Simulation summary

AM05 gives CoNi2Fe2 (R3m) a density of states within about 0.2 eV of the Fermi level of 1.128 states/eV per atom, a spin polarisation near the Fermi level of -60.57 % and a largest spin moment on one atom of 2.434 μB.